First-principles data

At the LDA on r²SCAN+rVV10 geometries level, a free-standing (010) film of 6 cation layers cut from polar orthorhombic (Pca21) HfO2 (polar axis c, 2×1 cell, bare, doped with 1 Ti for Hf per 53 Å² cell, dopants in the outermost cation layer at the face with the higher vacuum level before doping) (remark: not checked against measurements) shows a solution energy with chemical potentials set by rutile TiO₂ and m-HfO₂ of -0.624 eV per Ti and a vacuum-level step of the doped film minus that of the undoped film (each as the originally higher-level face minus the other) of -0.18 eV.
According to one-shot HSE06 on r²SCAN+rVV10 orbitals and geometries, a free-standing (110) film of 6 cation layers cut from rutile (P42/mnm) SnO2 (2×1 cell, bare, doped with 1 Ti for Sn per 43 Å² cell, dopants in the second cation layer) (remark: not checked against measurements) has a solution energy (taking up rutile TiO2 and giving off rutile SnO2) of 0.296 eV per Ti.